DFT results

2H-aluminium nitride, Be–Sc complex (Be_Al–Sc_Al), charge 0, spin 1/2, about C1 symmetry, nucleus: Sc with 4 N at 2.04 to 2.08 Å, part of the defect, 3.78 Å from the atom with the most spin | DD-PBE0 on HSE06 geometries (remark: transition-metal guests' couplings missed their lab check) | isotropic component of the ⁴⁵Sc hyperfine interaction -0.15 MHz | b(⁴⁵Sc) (where A∥ = a + 2b) 0.44 MHz
β-phase Si3N4(0001) at coverages of 6.0 NH2 nm⁻² and 6.0 NH nm⁻², reaction N-Zr(NEtMe)3* + NH3 + NH3 → N-Zr(NH2)(NEtMe)2* + HNEtMe + NH3 (co-reactant's ligand exchange; following N-H* + Zr(NEtMe)4 → N-Zr(NEtMe)3* + HNEtMe; the grafted Zr is bonded to one NH and one NH2 of the surface), A_cell = 1.50 nm² | HSE06-D3(BJ)//r2SCAN+rVV10 (remark: not checked against measurements) | final-state energy with the by-product desorbed, referenced to the isolated reactants 0.07 eV | overall reaction energy at the most favourable site found (isolated reactants → isolated products) -0.17 eV | reaction energy from isolated reactants to adsorbed products (before desorption) -0.30 eV | desorption energy of both gaseous products 0.37 eV
the reaction Al(N(CH3)2)I2* → Al(N(CH3)2)I* + I* on Al/Cu-terminated θ-CuAl2(101) | RPBE//rev-vdW-DF2 | activation energy from the adsorbed reactant 0.09 eV | ETS relative to the gas-phase reactant -0.86 eV
lanthanum-doped HfO2 in the polar Pca2_1 phase, La on 6.25% of cation sites with compensating V_O on 1.56% of O sites, (111) epitaxial film, biaxial strain of +1%, alloy modelled by one Hf30La2O63 SQS, spatially uniform switching where the spacer layers turn polar and the polar layers turn into spacers | DFT (PBEsol) (remark: the same calculation in r2SCAN+rVV10 missed its lab check; real films switch at far lower fields) | forward intrinsic coercive field (maximum-slope estimate from the switching path) 14.2 MV/cm | Ec,int from the path's maximum slope, backward direction 8.3 MV/cm
amorphous In-Ga-Zn oxide (In:Ga:Zn = 2:3:1), In atom (bonded to 6 O; 3.71 Å from the defect) at an O vacancy (charge 0; the missing O was bonded to 1 In and 2 Ga; nearest metals In at 1.6 Å, Ga at 1.8 Å, Ga at 2.1 Å, In at 2.9 Å and In at 3.6 Å) | DFT (r2SCAN) (remark: not checked against measurements; a learned potential made the glass; with the core hole its sign may differ) | initial-state In 1s core-level shift (CLS) from the mean In binding energy in the defect-free film -0.27 eV | change in the atom's initial-state In 1s binding energy on introducing the defect 0.01 eV
4H-SiC (space group P63mc), vanadium (V, which isn't a vacancy) on Si's site, 4H polytype, charge -1, spin 1, on the quasi-cubic site of Si, about C3v symmetry, nucleus: Si with 4 C at 1.85 to 1.91 Å, 3.05 Å from the atom with the most spin, mean of 3 alike | hybrid DFT (HSE06) (remark: the isotropic part lacks core polarization) | isotropic ²⁹Si hyperfine parameter A_iso -16.6 MHz | ²⁹Si anisotropic hyperfine parameter b (with A∥ = a + 2b) -0.90 MHz
β-Ga2O3(100) slab in vacuum (6 cation layers, bulk space group C2/m), indexed on a 12.2 × 3.0 × 5.8 Å cell, 2×1 cell, bare, doped with 2 N for O and 1 O vacancy per 35 Å² cell, dopants in the second cation layer | one-shot HSE06 on r2SCAN+rVV10 orbitals and geometries (remark: the same calculation in r2SCAN+rVV10 missed its lab check) | dopant segregation energy ΔE_seg from the middle of the film (negative when favoured) 0.337 eV per N
hexagonal TaSi2 (tantalum disilicide) (space group P6222, hexagonal), Nb diffusing by the vacancy mechanism, substitutional on the Ta site, paired with a Ta vacancy, chemical potentials limited by the elemental phases or spontaneous vacancy formation, competing compounds neglected | RPBE on r2SCAN geometries (remark: the same calculation in r2SCAN missed its lab check; an upper bound; diffusion in real samples may be far faster) | Q with thermal equilibrium vacancies (Ta-rich limit) 8.27 eV | Q with thermal equilibrium vacancies (Si-rich limit) 6.94 eV